Simulation summary

* KAg2RhF6 (potassium silver rhodium fluoride) in R-3, no. 148: PET-MAD-S 1.6+D3(BJ) (machine-learned potential) formation energy -1.83 eV per atom
* Ta8Hg intermetallic in I4/mmm, no. 139: PET-MAD-S 1.6 (machine-learned potential) formation energy 0.05 eV per atom
* Ta4Ga2CN in P-3m1: vdW-DF3-opt1 (remark: doubtful: it includes the strain energy of another functional's geometry) formation energy -0.65 eV per atom
* NaLaLiInCl6 in R3, no. 146: vdW-DF-cx formation energy -2.04 eV per atom
* Co2ZnSi2 (cobalt zinc silicide) in P4/mbm, no. 127: SCAN+rVV10 (remark: doubtful: it includes the strain energy of another functional's geometry) formation energy -0.25 eV per atom
* VSb4 in C2/c: r2SCAN (remark: doubtful: it relaxed to a cell whose proportions differ from the given one's by over 8%) formation energy -0.04 eV per atom
* Ni2AuZn3 intermetallic in P4/mmm, no. 123: MACE-MPA-0 (machine-learned potential) (remark: doubtful: it relaxed to a cell whose proportions differ from the given one's by over 8%) formation energy -0.23 eV per atom
* SnHg4Se4Te in R3m, no. 160: HSE06 (remark: doubtful: it includes the strain energy of another functional's geometry) formation energy -0.17 eV per atom